Computed values

NiTh(PO4)2 (P-3m1, #164); r²SCAN+U shifted to the HSE06 gap; long-wavelength index of refraction 1.76; high-frequency relative permittivity 3.08; index of refraction n for 589 nm light 1.78; long-wavelength refractive-index anisotropy 0.020; optical birefringence at 589 nm 0.020; reciprocal dispersive power 55
Sr4FeMoO8 (C2/m, #12); r²SCAN+U; net magnetization 0.00 μB per atom
SrPdPt (Imma, #74); r2SCAN meta-GGA; cell volume per atom 20.0 Å3/atom
La2Rh3IrGe4 (P-4m2, #115); r2SCAN meta-GGA; CIE 1976 lightness 73; a* (CIELAB colour) 2; CIELAB b* (+ yellow, − blue) 1; chroma C* 2
YCu3S3 (R-3, #148); r2SCAN meta-GGA; m*_DOS (electrons) 2.1 m₀; electron effective density of states (Nc) at 300 K 7.6e+19 per cm³; CB1–CB2 separation 0.24 eV; valence-band hole effective mass 0.70 m₀; hole density-of-states effective mass 1.3 m₀; VB effective density of states at 300 K 3.6e+19 per cm³
AgAu2Zn8 (Immm); r2SCAN meta-GGA; second-order elastic constant C11 143 GPa; second-order elastic constant C12 103 GPa; second-order elastic constant C13 108 GPa; second-order elastic constant C22 109 GPa; second-order elastic constant C23 83.4 GPa; second-order elastic constant C33 116 GPa
Ni4In (I4/m); r2SCAN meta-GGA; Ni 3d contribution to N(E_F) in states per eV per Ni atom 1.11; In 5s contribution to N(E_F) in states per eV per In atom 0.056; In 5p contribution to N(E_F) in states per eV per In atom 0.23
SrTiO3 (strontium titanate) (P21/m, #11); r²SCAN shifted to the HSE06 gap; n (E ∥ b, λ = 589 nm) 1.80; refractive index along the c axis at 589 nm 1.83; n(589 nm) for E ⊥ bc 1.92; vs experimental value: SrTiO3 (Pm-3m): refractive index 2.409 (single crystal, at 589 nm, Verneuil boule), refractive index 2.41 (visible light)
YNiCu11 (C2/m, #12); r2SCAN meta-GGA; absorption cross section per unit volume of a small sphere in water from 400 to 700 nm 19 μm²/μm³; absorption cross section per unit volume of a small sphere in water from 700 to 1350 nm 3.6 μm²/μm³
Cs2MgNiCl6 (P-3m1, #164); r²SCAN+U+rVV10; maximum spin moment within an atomic sphere 1.67 μ_B
MnCo2Pt8 (C2/m, #12); r2SCAN meta-GGA; plasma energy 3.50 eV; root-mean-square Fermi velocity 3.13 ×10⁵ m/s; ρλ 15.1 ×10⁻¹⁶ Ω m²; minimum plasma energy ħω_p 3.36 eV; highest plasma frequency ω_p in any direction 3.66 eV; resistivity–mean free path product along the best axis 13.8 ×10⁻¹⁶ Ω m²
C2H3Cd2N3O5S (C2/c, #15); r²SCAN+rVV10; principal EFG component V_zz at the S site 1.54 ×10²¹ V/m²; EFG asymmetry parameter η at the S site 0.96; magnitude of the S quadrupole coupling constant 2.58 MHz; max. NQR freq. (S) 1.48 MHz
Ti4MnIr (P4/mmm, #123); r2SCAN meta-GGA; g(E_F) 0.96 per eV per atom
Ca2Sc2Sn2O (I4/mmm, #139); r2SCAN meta-GGA; average QTAIM charge of Ca 1.39 e; average QTAIM charge of Sc 1.56 e; average QTAIM charge of Sn -2.18 e; average QTAIM charge of O -1.52 e
Y2AsS (R-3m, #166); r2SCAN meta-GGA; spectral width of the indefinite-permittivity range 0.00 eV; average imaginary part of the interband relative permittivity (800–2500 nm) 1.1
HgCdOSe (Pca21, #29); HSE06 hybrid DFT; calculated minimum vertical gap between the valence and conduction bands 0.34 eV; calculated band gap in the presence of spin-orbit coupling 0.16 eV; calculated smallest same-k valence-to-conduction gap with SOC 0.24 eV
C14H15ClN4O (P-1, #2); r²SCAN+rVV10; calculated minimum vertical gap between the valence and conduction bands 3.24 eV
CaMg9Pd3 (C2/m); r2SCAN meta-GGA; second-order elastic constant C46 0.8 GPa
CrGe2F6 (C2/c); r²SCAN+U+rVV10; antiferromagnetic ordering temperature 1.5 K; mean-field ordering temperature 3.5 K; Θ_CW -3.9 K; energy width of the spin-wave spectrum 0.45 meV; largest spin-wave velocity 0.18 km s⁻¹; minimum spin-wave velocity 0.11 km s⁻¹
V2Br3Cl (C2/m, #12); r²SCAN+U+rVV10; maximum spin moment within an atomic sphere 2.51 μ_B
(H5O2)(BF4) (P21/c, #14); r²SCAN+rVV10; mean atoms-in-molecules (AIM) basin volume for H 1.5 Å3; mean atoms-in-molecules (AIM) basin volume for B 1.0 Å3; mean atoms-in-molecules (AIM) basin volume for O 16.9 Å3; mean atoms-in-molecules (AIM) basin volume for F 15.2 Å3
C24H34Cl4N2O4Ti (P-1, #2); HSE06 hybrid DFT; calculated energy band gap 2.77 eV
CaMgTi2O6 (R3, #146); r2SCAN meta-GGA; energy above hull (E_hull) 33 meV atom⁻¹; cohesive energy 6.33 eV per atom; mass per unit volume 3.84 g cm⁻³
Na6Au7Cd16 (Fm-3m); r2SCAN meta-GGA; ε′(633 nm) -18; imaginary part of the dielectric function at 633 nm 18